DFT results

formula & system & functional & remark & As Bader charge (ground state) [e] & final-state Bader charge of As, including the core-hole charge [e] \\
\hline
bare In0.5Ga0.5As(110) & surface As atom (bonded to 2 Ga and In, and to C of the adsorbate; 0.4 Å below the adsorbate-free surface's top heavy atom) beside intact adsorbed hexafluoroacetylacetone (enol), coverage 0.69 per nm² & r2SCAN on r2SCAN+rVV10 geometries & the alloy is an ordered stand-in & -0.35 & -0.48 \\